* Ba₂CdAs₂ (Cmc2₁), (0 2 1) surface: r2SCAN+rVV10 (remark: may be polar) surface energy 0.74 J/m²
* K4BaNb5O15 (C2/m), (100) surface: DFT-r2SCAN surface energy 0.91 J/m²
* tricadmium silicate (P4/nmm), (1 0 0) surface: DFT-r2SCAN surface energy 1.05 J/m²
* Pd₈In (I4/mmm), (3 0 1) surface: DFT-r2SCAN surface energy 1.45 J/m²
* YSb₃S₆ (P2₁/m), (1 0 1̄) surface: DFT-r2SCAN surface energy 0.13 J/m²
* zircon-type scandium vanadate, (3 1 0) surface: DFT-r2SCAN surface energy 0.77 J/m²
* ZnBe₃Te₄ (P4̄3m), (3 1 0) surface: DFT-r2SCAN (remark: perhaps lowered by a distortion) surface energy 0.60 J/m²
* Cs₅AgO₂Te (P4/mmm), (1 0 1) surface: DFT-r2SCAN surface energy 0.18 J/m²
* PbTi₃O₇ (P2₁/m), (1 0 1) surface: r2SCAN+rVV10 surface energy 0.92 J/m²
* ZrCoBi (F4̄3m), (1 0 0) surface, spin-paired calculation: r2SCAN+rVV10 (remark: may be polar) surface energy 2.13 J/m²
* K₂HgSnTe₄ (I4̄2m), (3 0 1) surface: DFT-r2SCAN surface energy 0.27 J/m²
* Si2BP (I212121), (100) surface: DFT-r2SCAN surface energy 1.52 J/m²